Calculated properties

HfZrO4 (space group No. 7), Si_Hf-Si_Hf pair, polar orthorhombic phase, Hf and Zr in alternate (001) planes, charge -1, spin 1/2, about C1 symmetry, nucleus: Zr with 8 O at 2.15 to 2.62 Å, with the most spin | PBEsol on HSE06 geometries (remark: hardly checked against measurements for such a metal; this charge is never the stable one; much of the isotropic part may be the PAW potential's error; the isotropic part is numerically unsure by about 3 MHz; the orbital term is left out, and may be large; the isotropic part lacks core polarization) | isotropic ⁹¹Zr hyperfine coupling a 73.8 MHz
monoclinic ZrO2 (space group No. 14), Ta_Zr-V_O pair, charge 0, spin 1/2, on the O site with 4 Zr at a mean 2.21 Å, about C1 symmetry, nucleus: Zr with 6 O at 2.04 to 2.31 Å, 3.32 Å from the atom with the most spin | r²SCAN on HSE06 geometries (remark: hardly checked against measurements for such a metal; the isotropic part is numerically unsure by about 3 MHz; the isotropic part lacks core polarization; in a test radical the isotropic part was over 25% off the all-electron value) | isotropic ⁹¹Zr hyperfine coupling a 8.73 MHz